Simulation summary

## HfTaCo2 (space group No. 63)
r2SCAN results
magnitude of e²qQ/h at the Ta site: 327 MHz
max. NQR freq. (Ta): 66.9 MHz
cobalt electric field gradient (Vzz): -1.06 ×10²¹ V/m²
asymmetry parameter of the electric field gradient at Co: 0.83
magnitude of e²qQ/h at the Co site: 10.8 MHz
max. NQR freq. (Co): 2.14 MHz

## Cr3V(PO4)6 (space group P1)
HSE06 results
highest Cr on-site moment magnitude within atom-centered spheres: 1.71 μB

## Nb4Al (space group Fmmm)
r2SCAN results
elastic modulus c44: 48.2 GPa
elastic modulus c55: 56.1 GPa
elastic modulus c66: 60.5 GPa

## ScTiCu4GaAl (space group No. 123)
r2SCAN results
Sc 3d PDOS at EF (states/eV/Sc atom): 0.44
Ti 3d PDOS at EF (states/eV/Ti atom): 0.65
Cu 3d PDOS at EF (states/eV/Cu atom): 0.063
Ga 4s PDOS at EF (states/eV/Ga atom): 0.013
Ga 4p PDOS at EF (states/eV/Ga atom): 0.16
Al 3p PDOS at EF (states/eV/Al atom): 0.18